Computed values

PBEsol run on Fe-Al compound Fe3Al (space group Fm-3m), under uniaxial strain of -0.75% in the [110] direction finished: volume = 11.3 Å³/atom
PET-OMat-S (machine-learned potential) run on cadmium aluminum oxide CdAl2O4 (space group Imma), with the lattice vectors of CdFe2O4 finished: bulk modulus = 99 GPa
HSEsol run on TiPt2S2Se4 (space group P3m1), with the lattice vectors of HfPt2S2Se4 finished: calculated band gap = 0.46 eV
MACE-MPA-0 (machine-learned potential) run on Zn3SeTe2 (space group C222), -0.75% (001) biaxial strain finished: volume = 24.7 Å³/atom
MS-PBEl run on Ti6CoPd (space group Pm-3) finished: formation energy = -0.24 eV/atom
SevenNet-l3i5 (machine-learned potential) run on rubidium titanium fluoride Rb2TiF5 (space group P4/mmm) finished: shear modulus (Hill average) = 8.14 GPa, Young's modulus (Hill average) = 21.32 GPa, elastic constant C11 = 29.33 GPa, elastic constant C12 = 4.19 GPa, elastic constant C13 = 9.48 GPa, elastic constant C33 = 85.24 GPa
TM run on europium oxide Eu2O3 (space group P-3m1), with the lattice vectors of Lu2O3 finished: calculated band gap = 0.00 eV; vs expt.: unstrained Eu2O3 (cubic, Ia-3): band gap = 4.3 eV
PBEsol run on Ti-Ir-Cu-In compound TiIrCuIn (space group F-43m) finished: bulk modulus = 180 GPa